Computed values

Crystal; Symmetry; System; Method; Result
YNi3Au2; P6/mmm; -; HSE06; near-Fermi-level density of states (DOS, window half-width ≈ 0.2 eV) 0.422 states/eV per atom
ScPt2Zn3; P6/mmm; -0.5% biaxial strain in the (0001) plane; N12; "near-Fermi-level density of states (DOS, window half-width ≈ 0.2 eV) 0.567 states/eV per atom; ΔE vs. the undeformed cell 0.701 meV atom⁻¹; direction-averaged in-plane stress σip (positive for tension) -1.214 GPa"
NiCu3In2; P-3m1; -1.2% biaxial strain in the (10-10) plane; r²SCAN; "near-Fermi-level density of states (DOS, window half-width ≈ 0.2 eV) 0.314 states/eV per atom; ΔE vs. the undeformed cell 1.379 meV atom⁻¹; direction-averaged in-plane stress σip (positive for tension) -1.087 GPa"
Ti3W5; I-4m2; -; HSE06; near-Fermi-level density of states (DOS, window half-width ≈ 0.2 eV) 0.836 states/eV per atom
platinum monoboride (PtB); Cmcm; -; LDA; "near-Fermi-level density of states (DOS, window half-width ≈ 0.2 eV) 0.329 states/eV per atom; average vF 5.913 10⁵ m/s"
Ti3ReNi2; P4/mmm; +3% uniaxial strain along [100]; vdW-DF-cx; "near-Fermi-level density of states (DOS, window half-width ≈ 0.2 eV) 1.102 states/eV per atom; ΔE vs. the undeformed cell 6.672 meV atom⁻¹; σ_uniaxial (tensile > 0) 5.021 GPa"
Ca2La4CoNi3; Cm; +2% biaxial strain in the (001) plane, other dimensions held; vdW-DF3-opt1; near-Fermi-level density of states (DOS, window half-width ≈ 0.2 eV) 0.930 states/eV per atom
Eu2Pd4AsP3; Amm2; -; PBEsol+SOC; "near-Fermi-level density of states (DOS, window half-width ≈ 0.2 eV) 1.076 states/eV per atom; largest local spin magnetic moment μ_spin 6.411 μ_B; magnitude of the largest atomic orbital magnetic moment 0.445 μ_B"